Q: What does DFT-HSE06 give for the (100) surface of In3Al2Sb5 (I-4m2) (6.8 Å film)?
A: The electron affinity (EA) is 4.46 eV.

Q: What does HISS+SOC give for the (11-20) surface of NiAs-type MgSe (P63/mmc) (11.5 Å film)?
A: The electron affinity (EA) is 3.22 eV.

Task: estimate the HISS result for RbCl<sub>2</sub>(100) (I4/mmm, no. 139) (11.2 Å slab).
Answer: electron affinity (EA) 2.75 eV

Task: estimate the r2SCAN+rVV10 result for a sheet of Sn2Ge2S3Se5 (Pm) (3 layers) (remark: doubtful).
Answer: electron affinity (EA) 5.85 eV

Q: What does HISS give for a neutral indium vacancy (VIn) in a sheet of InGa<sub>3</sub>Se<sub>4</sub> (32-atom supercell) (remark: doubtful)?
A: The electron affinity (EA) is 5.94 eV.

Task: estimate the DFT-HSE06 result for a film with its surfaces parallel to the (11-20) planes of SrCuAs (~8 Å thick, indexed on the ordered crystal's axes) (remark: doubtful: this k-mesh is coarse for a metal).
Answer: electron affinity (EA) 2.67 eV

Q: What does DFT-PBEsol give for Ga<sub>4</sub>AlP<sub>3</sub>As<sub>2</sub>(11-20) (R3m, no. 160) (7.8 Å slab)?
A: The electron affinity (EA) is 4.23 eV.

Q: What does DFT (LDA) give for NaAuC<sub>2</sub>(110) (P4/mmm, no. 123) (5.3 Å slab)?
A: The electron affinity (EA) is 3.96 eV.

Task: estimate the DFT-HSE06 result for a 2D form of W<sub>2</sub>SeTe<sub>3</sub> (Pmc2<sub>1</sub>, no. 26) (1-layer slab) (remark: doubtful).
Answer: electron affinity (EA) 3.34 eV

Task: estimate the DFT-HSE06 result for BaCuSb(11-20) (P6<sub>3</sub>/mmc, no. 194) (9.1 Å slab).
Answer: electron affinity (EA) 2.30 eV

Task: estimate the DFT-HSE06 result for the (110) surface of Li2O (Fm-3m) (14.6 Å film).
Answer: electron affinity (EA) 1.09 eV

Q: What does DFT-r2SCAN give for La<sub>2</sub>STe<sub>2</sub>(110) (Cmc2<sub>1</sub>, no. 36) (8.7 Å slab)?
A: The electron affinity (EA) is 3.59 eV.

Task: estimate the DFT-HSE06 result for the (100) surface of BeCdSe2 (Pna21) (6.7 Å film).
Answer: electron affinity (EA) 3.45 eV

Task: estimate the DFT-PBEsol result for BaZnSe<sub>2</sub>(001) (Pnma, no. 62) (15.2 Å slab).
Answer: electron affinity (EA) 3.42 eV

Task: estimate the DFT-HSE06 result for the (010) surface of Pb3S2Se (Immm) (12.0 Å film).
Answer: electron affinity (EA) 2.96 eV

Q: What does DFT-r2SCAN give for Lu<sub>2</sub>TiO<sub>5</sub>(001) (Cmcm, no. 63) (5.1 Å slab)?
A: The electron affinity (EA) is 1.43 eV.

Q: What does DFT-r2SCAN give for a 2D form of Pb<sub>8</sub>S<sub>4</sub>Te<sub>3</sub>Se (remark: doubtful)?
A: The electron affinity (EA) is 2.86 eV.

Task: estimate the vdW-DF3-opt1 result for Cs<sub>2</sub>PtH<sub>4</sub>(100) (P4<sub>2</sub>/mnm, no. 136) (6.1 Å slab).
Answer: electron affinity (EA) 1.44 eV

Q: What does r2SCAN+D4 give for the (100) surface of CdZn2SeTe2 (I-4m2) (4.3 Å film)?
A: The electron affinity (EA) is 3.25 eV.

Q: What does TASK give for Mg<sub>2</sub>SeTe(11-20) (R3m, no. 160) (19.7 Å slab)?
A: The electron affinity (EA) is 2.09 eV.

Task: estimate the DFT (LDA) result for a 2D form of Ta<sub>2</sub>W<sub>2</sub>S<sub>7</sub>Se (Cm, no. 8) (1-layer slab) (remark: doubtful).
Answer: electron affinity (EA) 5.88 eV

Q: What does vdW-DF2 give for dicalcium plumbide(100) (Pnma, no. 62) (11.0 Å slab)?
A: The electron affinity (EA) is 2.94 eV.

Task: estimate the DFT (LDA) result for the (11-20) surface of KCuTe (P-6m2) (15.4 Å film).
Answer: electron affinity (EA) 2.98 eV

Q: What does HSE06+D3(BJ) give for a 2D form of Hf<sub>3</sub>SSe<sub>2</sub>Te<sub>3</sub> (R3, no. 146) (2 layers thick)?
A: The electron affinity (EA) is 4.62 eV.

Q: What does DFT (LDA) give for a sheet of AgPbI3 (Cmc21) (1 layer)?
A: The electron affinity (EA) is 4.01 eV.

Task: estimate the HISS result for Tl<sub>2</sub>Cu<sub>2</sub>GeTe<sub>4</sub>(110) (Fmm2, no. 42) (4.1 Å slab).
Answer: electron affinity (EA) 4.33 eV

Q: What does DFT-HSE06 give for orthorhombic yttrium indium oxide(100) (11.6 Å slab)?
A: The electron affinity (EA) is 3.33 eV.

Q: What does HISS give for a 2D form of ZrBrCl?
A: The electron affinity (EA) is 3.76 eV.

Task: estimate the DFT-HSE06 result for the (001) surface of TlPO3 (P21/c) (6.0 Å film).
Answer: electron affinity (EA) 2.31 eV

Task: estimate the DFT-PBEsol result for a 2D form of PdTeI<sub>2</sub>.
Answer: electron affinity (EA) 5.26 eV

Q: What does DFT-r2SCAN give for the (11-20) surface of MgSn4Te5 (R-3m) (6.6 Å film)?
A: The electron affinity (EA) is 4.53 eV.

Q: What does r2SCAN+rVV10 give for SrMg<sub>2</sub>Sn<sub>2</sub>(100) (P4/nmm, no. 129) (7.1 Å slab)?
A: The electron affinity (EA) is 2.92 eV.